Calculated properties

Compound  Method  Remark  Energy per atom referenced to the P3221 structure [meV per atom]
β-mercury sulfide  LDA  doubtful: it includes the strain energy of another functional's geometry  -12.63